Computed values

| Compound | System | Functional | Remark | Log10 of the uptake rate on TiN(100) over that on Si3N4 (150 °C) | Log10 of the uptake rate on TiN(100) over that on Si3N4 (250 °C) |
|---|---|---|---|---|---|
| bare (100)-oriented TiN relative to amorphous Si₃N₄ with surface group densities of 4.3 nm⁻² for NH₂ and 4.3 nm⁻² for NH | initial uptake of RuO4 with no inhibitor, at 10 Pa precursor | transition-state theory on optB88-vdW//r2SCAN+rVV10 (no better than guessing on published processes) | r2SCAN+rVV10 missed its lab check on sticking probabilities; first steps on ideal surfaces, not a film's selectivity; one patch of a glass that a learned potential made; the slab has a lower form; this approach missed its lab check on selectivity; uptake on TiN(100) may be too high | 7.9 | 7.3 |